{"formula": "amorphous InGaZnO4 (cooled at 270 K/ps)", "case": "O atom (bonded to 2 In and 1 Zn; 3.30 Å from the defect) at an O vacancy (charge +2; the missing O was bonded to 1 In and 2 Zn; nearest metals Zn at 1.9 Å, Zn at 2.3 Å, In at 2.4 Å, Zn at 3.3 Å and In at 3.3 Å)", "xc": "r²SCAN", "remark": "such values missed their lab check; a learned potential made the glass", "quadrupole coupling C_Q of ¹⁷O [MHz]": 5.38, "field-gradient asymmetry η": 0.52}
{"formula": "amorphous In-Zn oxide (In:Zn = 1:1)", "case": "O atom (bonded to 1 In and 3 Zn at 1.97 to 2.21 Å), defect-free, quenched sample 3", "xc": "r²SCAN", "remark": "such values missed their lab check; a learned potential made the glass", "quadrupole coupling C_Q of ¹⁷O [MHz]": -1.70, "field-gradient asymmetry η": 0.78}